First-principles data

When Sr2Pd4P3 [I-4m2, No. 119] is calculated with isotropic Eliashberg theory in r2SCAN, the superconducting temperature by isotropic Eliashberg theory is 0.2 K.
Measurements on SrB4O7 (Pmn21) find a density of 4.01 g/cm³ (orthorhombic, single crystal). When SrB4O7 (strontium tetraborate) [Pmn2_1, No. 31] is calculated with r2SCAN+rVV10, the density is 4.05 g/cm³, the energy above competing phases is -48 meV/atom and the cohesive energy is 6.81 eV/atom.
We ran phonons alone in r2SCAN, at 300 K on C15 ScAl2 [Fd-3m, No. 227] and found that its mean free path of electrons at 300 K in r2SCAN, with any correction for spin-orbit coupling is 9.4 nm and its phonon-limited resistivity at 300 K in r2SCAN, with any correction for spin-orbit coupling is 16.14 μΩ cm.
As measured, K2ZrO3 (Pnma) has a density of 3.3 g/cm³ (single crystal, X-ray density, X-ray diffraction). We ran r²SCAN on K2ZrO3 [Pnma] and found that its density is 3.38 g/cm³, its energy above competing phases is -27 meV/atom and its cohesive energy is 5.34 eV/atom.
We ran r2SCAN+rVV10 on In4AsSe3 [I4/mmm, No. 139] and found that its width of the clear window above the lowest plasmon is 0.00 eV, its width of the hyperbolic range of photon energy is 0.00 eV, its chroma C* is 20, its lightness L* is 59, its redness a* is -4 and its yellowness b* is -19.
We ran TASK on AgZnPS4 [Pna2_1, No. 33] and found that its calculated excess of the least direct gap over the band gap in TASK is 0.09 eV.
When Zr3V3N [Fd-3m] is calculated with r²SCAN, the volume is 16.1 Å³ per atom.
We ran r2SCANh on Ag2BeSiTe4 [I-4] and found that its static permittivity is 9.9.
When Y6WO12 (Fm-3m) is measured, the density is 6000 kg/m³. When Y6WO12 [R-3, No. 148] is calculated with r2SCAN+rVV10, the density is 5.93 g/cm³, the energy above competing phases is -10 meV/atom and the cohesive energy is 7.28 eV/atom.
We ran r2SCAN with spin-orbit coupling on Cs6MgS4 [P6_3mc, No. 186] and found that its spin splitting at the valence edge in r2SCAN is 0.000 meV, its linear coefficient of the valence edge's spin splitting in r2SCAN is 0.03 eV Å, its share of Rashba's pattern in the valence edge's spins in r2SCAN is 0.00 %, its spin splitting at the conduction edge in r2SCAN is 0.000 meV and its linear coefficient of the conduction edge's spin splitting in r2SCAN is 0.01 eV Å.
Experiment gives PdSe2 (distorted pyrite-type orthorhombic, Pbca) a density of 6.77 g/cm³. When PdSe2 (palladium diselenide) [Pa-3, No. 205] is calculated with optB86b-vdW, the density is 7.29 g/cm³, the energy above competing phases is 37 meV/atom and the states at Fermi level is 0.57 per eV per atom.
When Er3Co2Ge4 [C2/m, No. 12] is calculated with r²SCAN, the volume is 18.2 Å³ per atom.
When Sr4Nb5O15 [C2/m, No. 12] is calculated with r2SCAN+rVV10, the contrast of the reflectance between polarisations at 633 nm is 3 points.
When Sc5TeSe5(0 1 0) surface [C2/m, No. 12] is calculated with r²SCAN, the surface energy is 0.37 J/m².
We ran r2SCAN+rVV10 on TlBS2 [R-3m, No. 166] and found that its lattice thermal conductivity in its best direction at 300 K by the Boltzmann equation in r2SCAN is 1.36 W/(m K).
Experiment gives Ca3Ga3TaSi2O14 (P321) a static permittivity of 24.6 (langasite type, single crystal, along c, 290 K). We ran r2SCANh on Ca3Ga3TaSi2O14 [P321] and found that its static permittivity is 22.7.